Calculated properties

[r²SCAN with a full core hole] amorphous indium-gallium oxide (1:1 In:Ga), O atom (neighbours Ga at 1.87 Å (which has 4 O), Ga at 1.89 Å (5 O), In at 2.02 Å (5 O)), defect-free, melt-quenched sample 3, broadened by 1 eV, energy scale aligned to the experimental peak of ZnO (remark: such values missed their lab check; a learned potential made the glass): onset of the O K-edge absorption (where the cross-section reaches 0.25 Mb) = 532.12 eV, centroid of the O K-edge absorption (over 528 to 548 eV) = 538.85 eV, peak energy of the O K-edge absorption (1st of 3 peaks) = 534.5 eV, peak energy of the O K-edge absorption (2nd of 3 peaks) = 537.0 eV, peak energy of the O K-edge absorption (3rd of 3 peaks) = 539.9 eV
[LAK with a full core hole on r²SCAN geometries] non-crystalline In–Ga–Zn oxide with [In]:[Ga]:[Zn] = 1:2:1, O atom (of those within 4 Å) whose 1s level changes most at an O vacancy (charge 0) (remark: such values missed their lab check; a learned potential made the glass; some sites include a lasting rearrangement of the glass): onset of the O K-edge absorption (where the cross-section reaches 0.25 Mb, with 1 eV broadening, calibrated to ZnO's measured peak, mean over 16 sites) = 531.87 eV, onset of the O K-edge absorption (where the cross-section reaches 0.25 Mb, with 1 eV broadening, calibrated to ZnO's measured peak, lowest of 16 sites) = 530.45 eV, onset of the O K-edge absorption (where the cross-section reaches 0.25 Mb, with 1 eV broadening, calibrated to ZnO's measured peak, highest of 16 sites) = 532.71 eV, scatter (1σ) of the onset of the O K-edge absorption (over 16 sites) = 0.63 eV, onset of the O K-edge absorption (where the cross-section reaches 0.25 Mb, with 1 eV broadening, calibrated to ZnO's measured peak, mean over the 4 sites where it's bonded to 2 Ga and 1 Zn) = 532.23 eV, onset of the O K-edge absorption (where the cross-section reaches 0.25 Mb, with 1 eV broadening, calibrated to ZnO's measured peak, mean over the 4 sites where it's bonded to 1 In, 1 Ga and 1 Zn) = 531.65 eV